DFT results

- CuBe2 [Fd-3m]: r2SCAN meta-GGA occupation n_3d per Cu atom 9.6, occupied Cu 3d band centre relative to EF -3.68 eV
- YbPtO3 [Cmcm]: r2SCAN meta-GGA Fermi-level DOS including spin-orbit effects 1.12 per eV per atom
- C₄H₁₄Br₄N₂Sn [P2₁/c]: r2SCAN+rVV10 average Bader charge of N -1.16 e, average Bader charge of H 0.11 e, average Bader charge of Sn 1.92 e, average Bader charge of C 0.27 e, average Bader charge of Br -0.56 e
- FeRh₆Cu intermetallic [P4/mmm]: r2SCAN meta-GGA average Bader volume per Fe atom 9.7 Å³, average Bader volume per Rh atom 14.5 Å³, average Bader volume per Cu atom 10.4 Å³